TiNbN2 (space group R-3m) was studied in r2SCAN, where its density equals 6.94 g/cm³, its energy relative to competing phases equals 99 meV per atom, its E$_{coh}$ per atom equals 6.71 eV per atom and its DOS at E$_F$ equals 0.41 per eV per atom.
Within r2SCAN, Au4 Ba1 (space group No. 63) is found to have a density of 12.61 g/cm³, an energy relative to competing phases of 23 meV per atom, an E$_{coh}$ per atom of 3.65 eV per atom and a DOS at E$_F$ of 0.18 per eV per atom.
TiH4As2O9 (space group Iba2) was studied in r2SCAN, where its density equals 3.36 g/cm³ and its E$_{coh}$ per atom equals 4.38 eV per atom. When TiH4As2O9 (α, P21/c) is measured, the density is 3.34 g/cm³.
KH (space group Fm-3m) was studied in r2SCAN, where its density equals 1.47 g/cm³. In the lab, it shows a density of 1.43 g/cm³ (298 K).
In1 N1 Sc1 Zr1 (space group No. 186) was studied in r2SCAN, where its density equals 6.36 g/cm³, its energy relative to competing phases equals 8 meV per atom, its E$_{coh}$ per atom equals 5.54 eV per atom and its DOS at E$_F$ equals 0.22 per eV per atom.
ScAu2Be2 (space group I4/mmm) was studied in r2SCAN, where its density equals 9.87 g/cm³, its E$_{coh}$ per atom equals 4.07 eV per atom and its DOS at E$_F$ equals 0.444 per eV per atom.
B2 C4 Li3 (space group No. 187) was studied in r2SCAN, where its density equals 2.30 g/cm³, its E$_{coh}$ per atom equals 5.52 eV per atom and its DOS at E$_F$ equals 0.053 per eV per atom.
Within PBEsol, Au1 Ca2 (space group No. 139) is found to have a density of 5.46 g/cm³ and a DOS at E$_F$ of 0.55 per eV per atom.
Ba1 Bi2 Ca2 (space group No. 36) was studied in r2SCAN+rVV10, where its density equals 5.63 g/cm³, its energy relative to competing phases equals 13 meV per atom and its E$_{coh}$ per atom equals 3.47 eV per atom.
Br3 I2 Li5 (space group No. 139) was studied in r2SCAN, where its density equals 3.71 g/cm³, its energy relative to competing phases equals 29 meV per atom and its E$_{coh}$ per atom equals 3.01 eV per atom.
La4 O12 Ti3 (space group No. 148) was studied in r2SCAN, where its density equals 6.32 g/cm³, its energy relative to competing phases equals 9 meV per atom and its E$_{coh}$ per atom equals 7.01 eV per atom.
Al1 I3 Li2 Te1 (space group No. 8) was studied in r2SCAN+rVV10, where its density equals 3.91 g/cm³, its energy relative to competing phases equals 34 meV per atom and its E$_{coh}$ per atom equals 3.00 eV per atom.